Simulation summary

splitting of surface-bound CH3CH(CH)NCHCH into surface-bound CH3C(CH)NCHCH and one hydrogen adatom on the nickel/silicon-terminated (010) face of NiSi (b the shortest axis, c the longest) by harmonic transition-state theory on r2SCAN+rVV10//rev-vdW-DF2 (remark: the same calculation in rev-vdW-DF2 missed its lab check on barriers) -> log10 of the forward rate constant in s⁻¹ (200 °C) 4.5, log10 of the forward rate constant in s⁻¹ (300 °C) 6.0, log10 of the forward rate constant in s⁻¹ (400 °C) 7.0, log10 of the backward rate constant in s⁻¹ (300 °C, per site at unit coverages) 2.0
adlayer of acac on Si-terminated CoSi2(111), 1.12 nm² cell, acac: acetylacetonate by rev-vdW-DF2 (remark: the surface itself rearranges; the thin slab's top layer has slid) -> work function (4.5 per nm²) 3.26 eV, mean Bader charge per adsorbate (4.5 per nm²) -1.01 e, work function (5.4 per nm²) 3.54 eV, mean Bader charge per adsorbate (5.4 per nm²) -0.94 e
bare Ru(0001), reaction MoCl5 → MoCl4* + Cl* at a full inhibitor layer of butylphosphonic acid (bound by BuPO3H2 → PC4H10O3* + ½ H2; 5.7 per nm²), 1.57 nm² cell, gas at 10 Pa by transition-state theory on r2SCAN+rVV10 (remark: not checked against measurements; each molecule is taken to wait as the bound ion; from a constrained structure, not a true saddle; the adsorbed precursor is ionized, so this holds only at about one per cell; the inhibitors move aside, over an unknown barrier; the reference layer relaxed to a lower form; with estimated vibrations) -> log10 of the prefactor of the reaction from the adsorbed state in s⁻¹ (400 °C) 11.4, log10 of the rate constant of the reaction from the adsorbed state in s⁻¹ (400 °C) -30.3
SiH3F* on tetragonal MoSi2(110) (Mo/Si termination) by RPBE//rev-vdW-DF2 (remark: the same calculation in rev-vdW-DF2 missed its lab check on binding energies) -> harmonic free energy of adsorption at 10 Pa (200 °C) 0.47 eV, harmonic free energy of adsorption at 10 Pa (300 °C) 0.72 eV, harmonic free energy of adsorption at 10 Pa (400 °C) 0.96 eV
the reaction SiH2OCH(CH2N(CH3)2)(CH3)* → dmap* + SiH2* on Cu(111), dmap: 1-dimethylamino-2-propoxide by harmonic transition-state theory on optB88-vdW//rev-vdW-DF2 (remark: the same calculation in rev-vdW-DF2 missed its lab check on barriers) -> log10 of the forward rate constant in s⁻¹ (200 °C) 0.5, log10 of the forward rate constant in s⁻¹ (300 °C) 2.6, log10 of the forward rate constant in s⁻¹ (400 °C) 4.1, log10 of the backward rate constant in s⁻¹ (300 °C, per site at unit coverages) 9.2
CHCHC(CHC)CHC on Ni(111) by RPBE//rev-vdW-DF2 (remark: the same calculation in rev-vdW-DF2 missed its lab check) -> formation energy (against CH4(g) and H2(g)) 10.81 eV
zinc-blende SiGe (space group F-43m), vacancy of Ge next to interstitial F, an ordered alloy, charge -2, spin 1/2, about Cs symmetry, nucleus: Ge with 4 Si at 2.40 to 2.43 Å, 4.13 Å from the atom with the most spin, mean of 2 alike by PBEsol on HSE06 geometries -> net spin on the atom (in its Voronoi cell) 0.022 electrons
atomic Cl adsorbed on α-cristobalite SiO2(101) with 4.9 single silanols per nm², coverage 0.61 per nm² by r2SCAN+rVV10 -> net Bader charge on the adsorbate -0.16 e, vacuum level shift on adsorption 0.10 eV, magnitude of the adsorbate's Hirshfeld spin moment 0.75 μB